Simulation summary

r²SCAN run on thortveitite-type manganese pyrophosphate, Bi_{Mn} defect, 1 of 8 replaced (remark: not the ground state) finished: substitution energy E_sub = 3.6 eV
MACE-MPA-0 (machine-learned potential) run on ScMn3Ni8 (P3m1), Fe_{Mn} defect (next to 3 Mn, 12 Ni and 1 Sc), 1 of 9 replaced finished: substitution energy E_sub = 0.4 eV
PET-MAD-S 1.6 (machine-learned potential) run on CdHgZn2Te4 (Pmm2), Al substituting for Zn, 1 in 8 finished: substitution energy E_sub = 0.1 eV
OFR2 run on Cr23C6 (Fm-3m), Pb_{Cr} defect (4-fold site), 1 of 23 replaced finished: substitution energy E_sub = 2.2 eV
PBEsol run on 6H-BaFeO3 (P6_3/mmc), Rh_{Fe} defect (site 1 of 2), 1 of 6 replaced finished: substitution energy E_sub = 2.0 eV
HSE06 run on Hf5Si3 (P-31m), Sr substituting for Hf (15-fold site), 1 in 30 (remark: doubtful: it includes the strain energy of another functional's geometry) finished: substitution energy E_sub = 2.7 eV
HSE06 run on Mg2ScPd2 (P-3m1), Ag_{Mg} defect, 1 of 12 replaced finished: substitution energy E_sub = 0.5 eV
r²SCAN run on LaCuO2 (P6_3/mmc), Ni_{Cu} defect, 1 of 8 replaced finished: substitution energy E_sub = 0.7 eV
r²SCAN run on Mg3Zn4Se7 (R3m), Bi_{Se} defect (site 7 of 7), 1 of 21 replaced finished: substitution energy E_sub = 4.1 eV
LDA run on Mg2Si2PAs3 (C2), Ge_{P} defect, 1 of 4 replaced (remark: doubtful: it includes the strain energy of another functional's geometry) finished: substitution energy E_sub = 1.8 eV
SevenNet-0 (machine-learned potential) run on TaW7 (P-4m2), Ti_{Ta} defect, 1 of 4 replaced finished: substitution energy E_sub = -0.1 eV
vdW-DF-cx run on Fe2P2O7 (ferrous pyrophosphate) (C2/m), Ge_{P} defect, 1 of 6 replaced (remark: doubtful: it includes the strain energy of another functional's geometry) finished: substitution energy E_sub = 1.3 eV
HSE06 run on AlNbCN (P3m1), Cl_{C} defect, 1 of 9 replaced finished: substitution energy E_sub = -0.5 eV
SOGGA run on WSe6ICl6 (P-1), P_{Se} defect (site 3 of 3), 1 of 12 replaced (remark: doubtful: it includes the strain energy of another functional's geometry) finished: substitution energy E_sub = 0.6 eV
PET-OMat-S (machine-learned potential) run on Ir5Rh (Amm2), Ag substituting for Rh, 1 in 6 finished: substitution energy E_sub = 1.3 eV
r2SCAN+rVV10 run on monoclinic Ba2BiTaO6, Ni_{Bi} defect, 1 of 4 replaced finished: substitution energy E_sub = 1.0 eV